Simulation summary

- bilayer of GaSe-type Ga2SeTe (Te-Ga-Ga-Se from the bottom) on SnSe2 in AbC AccA stacking, sites lettered from the bottom, anions in capitals, strained to a common lattice: r2SCAN+rVV10 (remark: not checked against measurements; rough, as the gap is nearly or fully closed) valence band maximum relative to the vacuum above (at Γ) -5.506 eV, share of the valence band maximum on layer 1 from the bottom 0.00 %, share of the valence band maximum on layer 2 from the bottom 100 %, conduction band minimum relative to the vacuum above (at M) -5.446 eV, share of the conduction band minimum on layer 1 from the bottom 95 %, share of the conduction band minimum on layer 2 from the bottom 5 %
- uncovered (110) face of tungsten, C atom (in C8H13Pt; bonded to H, 2 C and Pt) of reacted Pt(MeCp)Me3 (split into C8H13Pt (on W) and CH3 (on W)), coverage 0.88 per nm²: RPBE ΔSCF on r2SCAN+rVV10 geometries (remark: not checked against measurements; other products may be lower) core-level C 1s binding-energy shift (relative to C bonded to H, 2 C and Pt in gaseous Pt(MeCp)Me3, C-C 1.43 Å, C-Pt 2.33 Å, after adding the adsorbate-free surface's work function) -0.88 eV
- bare AlN(10-10), B atom (in B2H6; bonded to 4 H, and to Al of the surface) of reacted B2H6 (rearranged), coverage 1.08 per nm²: r2SCAN ΔSCF on r2SCAN+rVV10 geometries (remark: not checked against measurements; other products may be lower) core-level B 1s binding-energy shift (relative to B bonded to 4 H and B in gaseous B2H6) -2.45 eV, initial-state part of the B 1s shift (relative to B bonded to 4 H and B in gaseous B2H6) -0.33 eV, final-state (screening) part of the B 1s shift (relative to B bonded to 4 H and B in gaseous B2H6) -2.12 eV
- missing O atom near the interface of amorphous La2O3 with amorphous SiO2, 4.9 Å into the amorphous La2O3 from interface 1, at a site bonded to 4 La, Fermi level at the VBM of amorphous La2O3, against O2 molecules: hybrid DFT (HSE06) (remark: one site in one model; includes a wider rearrangement of the stack; not converged with the cell's size; not checked against measurements) formation energy (charge +1) 1.68 eV, formation energy (charge 0) 5.60 eV, formation energy (charge -2) 14.37 eV
- Ru in P63/mmc, adsorbed atomic I on the (0001) surface, unreconstructed, with the B step (close-packed, with a triangular microfacet), on the vicinal (01-19) surface with terraces 10.5 Å wide on average, between A and B steps in turn, one I per 8.1 Å of step, with I at the step, in an fcc hollow, bonded to 2 Ru of the step's edge and 1 Ru of the terrace: r2SCAN+rVV10 on rescaled PBEsol geometries (remark: not checked against measurements) energy relative to its best terrace site -0.16 eV
- gas-phase oxidative addition Ru(COD)(CO)2 + SiH2Cl2 → RuH(SiHCl2)(COD)(CO)2, cod: 1,5-cyclooctadiene: ωB97M-V//ωB97X-D3(BJ) (remark: this method missed its lab check on transition metals' reaction enthalpies) reaction enthalpy at 298 K -170.9 kJ/mol, Gibbs energy of reaction at 100 °C and 1 bar -99.7 kJ/mol, Gibbs energy of reaction at 200 °C and 1 bar -80.1 kJ/mol, Gibbs energy of reaction at 300 °C and 1 bar -60.6 kJ/mol, Gibbs energy of reaction at 400 °C and 1 bar -41.1 kJ/mol
- amorphous oxide with a metal composition of In:Ga:Zn = 2:1:3, O atom (of a hydroxyl; neighbours Zn at 1.93 Å (which has 4 O), Zn at 2.08 Å (5 O), Zn at 2.14 Å (5 O); H at 0.976 Å; 0.98 Å from the defect) at interstitial H (charge -1; as a hydroxyl; nearest metals Zn at 2.3 Å, Zn at 2.4 Å, Zn at 2.5 Å, Zn at 2.6 Å and In at 2.8 Å): DFT (r2SCAN) (remark: such values missed their lab check; a learned potential made the glass; metals trap two of the electrons, and in HSE06 such forms are almost never as stable as charge +1; includes a lasting rearrangement of the glass) quadrupole coupling C_Q of ¹⁷O -5.08 MHz, field-gradient asymmetry η 0.38
- otherwise bare Si(001)-2×1 surface with a full top layer of Ge atoms, neutral S atom on Si's site, 2.36 nm² cell: r2SCAN+rVV10 (remark: this method missed its lab check; its electronic state is in doubt; may include the trapping of the dopant's carrier; the dopant has lost some of that site's bonds) segregation energy from the ninth atomic layer to the sixth atomic layer (negative if favourable) -0.17 eV